LiCa<sub>2</sub>NiN<sub>2</sub> (Pmmm) / phonons alone in PBEsol, at 300 K / electronic mean free path ℓ at T = 300 K 84.7 nm
Zr<sub>3</sub>TiN<sub>4</sub> (Pm-3m) / phonons alone in PBEsol, at 300 K / electronic mean free path ℓ at T = 300 K 4.1 nm
CaSn<sub>2</sub> (P6<sub>3</sub>mc) / phonons alone in PBEsol, at 300 K / electronic mean free path ℓ at T = 300 K 24.1 nm
ZrAgSn (P6<sub>3</sub>mc) / phonons alone in PBEsol, at 300 K / electronic mean free path ℓ at T = 300 K 4.8 nm
SnNbS<sub>2</sub> (P-6m2) / phonons alone in PBEsol, at 300 K / electronic mean free path ℓ at T = 300 K 10.7 nm
BaPd<sub>3</sub>Zn<sub>2</sub> (P6/mmm) / phonons alone in PBEsol, at 300 K / electronic mean free path ℓ at T = 300 K 17.4 nm
KCu2S2 (I4/mmm) / phonons alone in PBEsol, at 300 K / electronic mean free path ℓ at T = 300 K 4.9 nm
Li<sub>2</sub>PdPt (Imm2) / phonons alone in PBEsol, at 300 K / electronic mean free path ℓ at T = 300 K 25.3 nm